Simulation summary

## amorphous ternary oxide containing indium and zinc in a mole ratio of 1 to 2, Zn atom (bonded to 4 O; 3.84 Å from the defect) at interstitial H (charge -1; as a hydroxyl; nearest metals Zn at 2.4 Å, Zn at 2.4 Å, Zn at 2.4 Å, Zn at 2.4 Å and In at 2.5 Å)
r2SCAN results
remark: not checked against measurements; a learned potential made the glass; it may ionize in a larger cell; metals trap two of the electrons, and in HSE06 such forms are almost never as stable as charge +1; without the cell's charged background, about 0.2 eV higher per unit of positive charge; with the core hole its sign may differ
initial-state Zn 1s binding-energy shift (relative to its element's mean in the defect-free film): 0.10 eV
initial-state Zn 1s binding-energy shift (relative to the same atom without the defect): 0.40 eV

## amorphous Ga-Zn oxide (Ga:Zn = 1:5), Zn atom (bonded to 4 O; 3.53 Å from the defect) at an O vacancy holding one H (charge +1; as H on metal; the missing O was bonded to 4 Zn; nearest metals Zn at 1.6 Å, Zn at 2.0 Å, Zn at 2.1 Å, Zn at 2.9 Å and Zn at 3.5 Å)
r2SCAN results
remark: not checked against measurements; a learned potential made the glass; without the cell's charged background, about 0.2 eV higher per unit of positive charge; with the core hole its sign may differ
initial-state Zn 1s binding-energy shift (relative to its element's mean in the defect-free film): -0.02 eV
initial-state Zn 1s binding-energy shift (relative to the same atom without the defect): -0.09 eV

## amorphous ternary oxide containing gallium and zinc in a mole ratio of 1 to 2, Zn atom (bonded to 5 O; to 4 O without the defect; 3.74 Å from the defect) at interstitial H (charge -1; as H on metal; nearest metals Zn at 1.6 Å, Zn at 1.7 Å, Zn at 2.0 Å, Zn at 2.7 Å and Zn at 3.4 Å)
r2SCAN results
remark: not checked against measurements; a learned potential made the glass; usually not the lowest form at this charge; without the cell's charged background, about 0.2 eV higher per unit of positive charge; with the core hole its sign may differ
initial-state Zn 1s binding-energy shift (relative to its element's mean in the defect-free film): -0.20 eV
initial-state Zn 1s binding-energy shift (relative to the same atom without the defect): -0.55 eV

## amorphous ternary oxide containing indium and zinc in a mole ratio of 1 to 3, Zn atom (bonded to 4 O; 3.94 Å from the defect) at interstitial H (charge -1; as H on metal; nearest metals Zn at 1.6 Å, Zn at 1.7 Å, In at 3.0 Å, Zn at 3.0 Å and In at 3.1 Å)
r2SCAN results
remark: not checked against measurements; a learned potential made the glass; the structure isn't a minimum in HSE06; usually not the lowest form at this charge; without the cell's charged background, about 0.2 eV higher per unit of positive charge; with the core hole its sign may differ
initial-state Zn 1s binding-energy shift (relative to its element's mean in the defect-free film): -0.11 eV
initial-state Zn 1s binding-energy shift (relative to the same atom without the defect): -0.07 eV